First-principles data

r2SCAN meta-GGA run on Ag1 Au1 Ca1 Sr1 [Amm2] finished: stiffness matrix element C11 = 64.3 GPa, stiffness matrix element C12 = 32.5 GPa, stiffness matrix element C13 = 33.4 GPa, stiffness matrix element C22 = 52.1 GPa, stiffness matrix element C23 = 27.0 GPa, stiffness matrix element C33 = 63.1 GPa
r2SCAN meta-GGA run on Zr3IrN [Cmcm] finished: stiffness matrix element C44 = 69.2 GPa, stiffness matrix element C55 = 111 GPa, stiffness matrix element C66 = 112 GPa
r2SCAN meta-GGA run on Mo2CoRh5 [Amm2] finished: stiffness matrix element C11 = 503 GPa, stiffness matrix element C12 = 159 GPa, stiffness matrix element C13 = 191 GPa, stiffness matrix element C22 = 493 GPa, stiffness matrix element C23 = 169 GPa, stiffness matrix element C33 = 468 GPa
r2SCAN meta-GGA run on Ca2SiO4 [P21/m] finished: stiffness matrix element C44 = 25.0 GPa, stiffness matrix element C55 = 54.6 GPa, stiffness matrix element C66 = 18.6 GPa, stiffness matrix element C15 = -33.6 GPa, stiffness matrix element C25 = -0.1 GPa, stiffness matrix element C35 = -15.6 GPa
r2SCAN+rVV10 run on Ge2 La6 Se3 Si1 [C2/m] finished: stiffness matrix element C44 = 60.8 GPa, stiffness matrix element C55 = 30.8 GPa, stiffness matrix element C66 = 26.8 GPa, stiffness matrix element C15 = 15.5 GPa, stiffness matrix element C25 = -6.8 GPa, stiffness matrix element C35 = -7.3 GPa
r2SCAN meta-GGA run on Ga1 Mg3 Pd4 [I4/mmm] finished: stiffness matrix element C11 = 173 GPa, stiffness matrix element C12 = 61.5 GPa, stiffness matrix element C13 = 114 GPa, stiffness matrix element C33 = 119 GPa, stiffness matrix element C44 = 69.8 GPa, stiffness matrix element C66 = 7.7 GPa
r2SCAN meta-GGA run on Au3 Mg4 Pd2 [C2/m] finished: stiffness matrix element C44 = 60.4 GPa, stiffness matrix element C55 = 34.4 GPa, stiffness matrix element C66 = 62.2 GPa, stiffness matrix element C15 = 21.8 GPa, stiffness matrix element C25 = -5.8 GPa, stiffness matrix element C35 = -8.5 GPa
r2SCAN+rVV10 run on As4 Ba3 Pd1 [Immm] finished: stiffness matrix element C44 = 31.0 GPa, stiffness matrix element C55 = 16.2 GPa, stiffness matrix element C66 = 19.8 GPa
r2SCAN meta-GGA run on TiTaSbO6 [P-1] finished: stiffness matrix element C11 = 219 GPa, stiffness matrix element C12 = 82.2 GPa, stiffness matrix element C13 = 92.7 GPa, stiffness matrix element C22 = 208 GPa, stiffness matrix element C23 = 60.0 GPa, stiffness matrix element C33 = 228 GPa
r2SCAN meta-GGA run on Sc4NSe2S [P2/m] finished: stiffness matrix element C44 = 84.6 GPa, stiffness matrix element C55 = 71.8 GPa, stiffness matrix element C66 = 79.6 GPa, stiffness matrix element C15 = -11.8 GPa, stiffness matrix element C25 = 17.5 GPa, stiffness matrix element C35 = -0.5 GPa
r2SCAN+rVV10 run on Te6 Zr5 [P-3m1] finished: stiffness matrix element C11 = 130 GPa, stiffness matrix element C12 = 44.1 GPa, stiffness matrix element C13 = 59.8 GPa, stiffness matrix element C33 = 116 GPa, stiffness matrix element C44 = 67.7 GPa, stiffness matrix element C14 = 2.9 GPa
r2SCAN meta-GGA run on Ga1 Pt1 Y2 [P21/m] finished: stiffness matrix element C44 = 48.8 GPa, stiffness matrix element C55 = 20.5 GPa, stiffness matrix element C66 = 50.0 GPa, stiffness matrix element C15 = -7.9 GPa, stiffness matrix element C25 = 2.8 GPa, stiffness matrix element C35 = 1.7 GPa
r2SCAN+rVV10 run on CdI2-type titanium ditelluride finished: stiffness matrix element C11 = 84.0 GPa, stiffness matrix element C12 = 20.4 GPa, stiffness matrix element C13 = 16.1 GPa, stiffness matrix element C33 = 33.1 GPa, stiffness matrix element C44 = 15.5 GPa, stiffness matrix element C14 = -5.5 GPa
r2SCAN meta-GGA run on Co4 In1 Ti3 [R-3m] finished: stiffness matrix element C11 = 298 GPa, stiffness matrix element C12 = 95.6 GPa, stiffness matrix element C13 = 92.9 GPa, stiffness matrix element C33 = 287 GPa, stiffness matrix element C44 = 91.1 GPa, stiffness matrix element C14 = -9.6 GPa
r2SCAN meta-GGA run on Al7 Au2 Y3 [Cmmm] finished: stiffness matrix element C11 = 183 GPa, stiffness matrix element C12 = 58.0 GPa, stiffness matrix element C13 = 36.5 GPa, stiffness matrix element C22 = 183 GPa, stiffness matrix element C23 = 54.5 GPa, stiffness matrix element C33 = 160 GPa
r2SCAN meta-GGA run on Sc3Cu4Ga2 [C2/m] finished: stiffness matrix element C11 = 170 GPa, stiffness matrix element C12 = 76.4 GPa, stiffness matrix element C13 = 66.2 GPa, stiffness matrix element C22 = 203 GPa, stiffness matrix element C23 = 74.2 GPa, stiffness matrix element C33 = 153 GPa
r2SCAN+rVV10 run on C6H14Cl3N2NaO8 [P-1] finished: stiffness matrix element C11 = 36.9 GPa, stiffness matrix element C12 = 11.6 GPa, stiffness matrix element C13 = 8.7 GPa, stiffness matrix element C22 = 52.5 GPa, stiffness matrix element C23 = 12.0 GPa, stiffness matrix element C33 = 35.4 GPa
r2SCAN meta-GGA run on Al3 Mn1 Ni2 [P4/mmm] finished: stiffness matrix element C11 = 197 GPa, stiffness matrix element C12 = 91.9 GPa, stiffness matrix element C13 = 110 GPa, stiffness matrix element C33 = 163 GPa, stiffness matrix element C44 = 130 GPa, stiffness matrix element C66 = 119 GPa
r2SCAN+rVV10 run on Ga2 Mg2 S4 Se1 [P-3m1] finished: stiffness matrix element C11 = 117 GPa, stiffness matrix element C12 = 41.7 GPa, stiffness matrix element C13 = 16.9 GPa, stiffness matrix element C33 = 60.0 GPa, stiffness matrix element C44 = 16.9 GPa, stiffness matrix element C14 = 1.3 GPa
r2SCAN meta-GGA run on Ag1 Au2 Y1 Zn2 [P-3m1] finished: stiffness matrix element C11 = 178 GPa, stiffness matrix element C12 = 92.0 GPa, stiffness matrix element C13 = 74.9 GPa, stiffness matrix element C33 = 112 GPa, stiffness matrix element C44 = 29.8 GPa, stiffness matrix element C14 = -0.8 GPa
r2SCAN+rVV10 run on C14H4S12 [P-1] finished: stiffness matrix element C11 = 36.5 GPa, stiffness matrix element C12 = 6.8 GPa, stiffness matrix element C13 = 15.6 GPa, stiffness matrix element C22 = 25.4 GPa, stiffness matrix element C23 = 6.9 GPa, stiffness matrix element C33 = 26.1 GPa
r2SCAN+rVV10 run on Bi1 Ga1 Te3 [P21/m] (remark: elastically unstable) finished: stiffness matrix element C44 = 5.5 GPa, stiffness matrix element C55 = 3.6 GPa, stiffness matrix element C66 = -2.5 GPa, stiffness matrix element C15 = 0.9 GPa, stiffness matrix element C25 = -0.8 GPa, stiffness matrix element C35 = 0.5 GPa
r2SCAN meta-GGA run on SrMg2Cu2Sn2 [R-3m] finished: stiffness matrix element C11 = 118 GPa, stiffness matrix element C12 = 20.7 GPa, stiffness matrix element C13 = 11.7 GPa, stiffness matrix element C33 = 81.3 GPa, stiffness matrix element C44 = 28.7 GPa, stiffness matrix element C14 = 13.1 GPa
r2SCAN+rVV10 run on Na4GeSe4·14H2O [C2] finished: stiffness matrix element C44 = 7.0 GPa, stiffness matrix element C55 = 9.9 GPa, stiffness matrix element C66 = 9.4 GPa, stiffness matrix element C15 = -0.2 GPa, stiffness matrix element C25 = -1.0 GPa, stiffness matrix element C35 = 1.7 GPa
r2SCAN meta-GGA run on Ba3Cu3Sc4O12 [I4/mcm] finished: stiffness matrix element C11 = 216 GPa, stiffness matrix element C12 = 106 GPa, stiffness matrix element C13 = 80.1 GPa, stiffness matrix element C33 = 239 GPa, stiffness matrix element C44 = 68.3 GPa, stiffness matrix element C66 = 80.5 GPa
r2SCAN meta-GGA run on Sc4Mg3Zn [P4/mmm] finished: stiffness matrix element C11 = 82.6 GPa, stiffness matrix element C12 = 43.2 GPa, stiffness matrix element C13 = 49.8 GPa, stiffness matrix element C33 = 61.9 GPa, stiffness matrix element C44 = 63.2 GPa, stiffness matrix element C66 = 50.0 GPa
r2SCAN+U run on B4 Ba1 O12 Ti3 [C2] finished: stiffness matrix element C44 = 31.2 GPa, stiffness matrix element C55 = 61.2 GPa, stiffness matrix element C66 = 84.6 GPa, stiffness matrix element C15 = -33.8 GPa, stiffness matrix element C25 = -11.3 GPa, stiffness matrix element C35 = -52.7 GPa
r2SCAN meta-GGA run on In1 Ni1 S2 [Cc] finished: stiffness matrix element C44 = 36.7 GPa, stiffness matrix element C55 = 29.9 GPa, stiffness matrix element C66 = 5.2 GPa, stiffness matrix element C15 = 4.3 GPa, stiffness matrix element C25 = 2.7 GPa, stiffness matrix element C35 = 0.6 GPa
r2SCAN meta-GGA run on As2 P1 S3 Y6 [C2/m] finished: stiffness matrix element C11 = 199 GPa, stiffness matrix element C12 = 31.8 GPa, stiffness matrix element C13 = 33.9 GPa, stiffness matrix element C22 = 167 GPa, stiffness matrix element C23 = 73.1 GPa, stiffness matrix element C33 = 160 GPa
r2SCAN+U run on SrLaNiO4 [Cmcm] finished: stiffness matrix element C11 = 239 GPa, stiffness matrix element C12 = 104 GPa, stiffness matrix element C13 = 92.1 GPa, stiffness matrix element C22 = 245 GPa, stiffness matrix element C23 = 108 GPa, stiffness matrix element C33 = 236 GPa
r2SCAN+U run on gadolinium chromate(V) (GdCrO4) [I4122] finished: stiffness matrix element C11 = 222 GPa, stiffness matrix element C12 = 56.8 GPa, stiffness matrix element C13 = 87.9 GPa, stiffness matrix element C33 = 311 GPa, stiffness matrix element C44 = 47.0 GPa, stiffness matrix element C66 = 13.6 GPa
r2SCAN meta-GGA run on Ba2Cd(HPO4)2(H2PO4)2 [P21/c] finished: stiffness matrix element C11 = 99.9 GPa, stiffness matrix element C12 = 41.2 GPa, stiffness matrix element C13 = 55.8 GPa, stiffness matrix element C22 = 64.8 GPa, stiffness matrix element C23 = 49.9 GPa, stiffness matrix element C33 = 110 GPa